Computed values

Q: What does DFT (r2SCAN) give for rhombohedral Zn9Mg2Sc (R-3m)?
A: The plasma frequency is 4.52 eV, the rms Fermi velocity is 5.87 ×10⁵ m/s, the resistivity times mean free path is 15.4 ×10⁻¹⁶ Ω m², the lowest plasma frequency is 4.44 eV, the highest plasma frequency is 4.56 eV and the resistivity times mean free path along best axis is 14.6 ×10⁻¹⁶ Ω m².

Task: estimate the DFT (r2SCAN) result for tetragonal Fe8Cr (I4/mmm).
Answer: energy of formation 0.02 eV per atom

Task: estimate the DFT (r2SCAN) result for orthorhombic PdCoY2Ge4 (Amm2).
Answer: field gradient Vzz (Co) -0.39 ×10²¹ V/m², field gradient's asymmetry (Co) 0.21, quadrupole coupling size (Co) 3.92 MHz, highest NQR line (Co) 0.837 MHz, field gradient Vzz (Pd) -2.88 ×10²¹ V/m² and field gradient's asymmetry (Pd) 0.01

Task: estimate the DFT (r2SCAN) result for orthorhombic Rh2SiSb (Pmn21).
Answer: absorption of a small sphere in water (400 to 700 nm) 11 μm²/μm³ and absorption of a small sphere in water (700 to 1350 nm) 3.6 μm²/μm³

Task: estimate the DFT (r2SCAN) result for tetragonal AlNi2Ti2 (P4/mbm).
Answer: nearest neighbours (Ti–Ni) 2.45 Å and nearest neighbours (Ni–Al) 2.65 Å

Q: What does r2SCAN+rVV10 give for orthorhombic InMgSb (Pnma)?
A: The hole mass (along b) is 0.11 m_e, the hole mass (along a) is 0.92 m_e and the hole mass (along c) is 0.96 m_e.

Task: estimate the DFT (r2SCAN) result for tetragonal GdC2 (I4/mmm).
Answer: width of hyperbolic range 0.00 eV and mean interband ε2 from 800 to 2500 nm 13

Q: What does hybrid DFT (HSE06) give for triclinic C16H16CuN4O8 (P-1)?
A: The calculated band gap is 2.43 eV.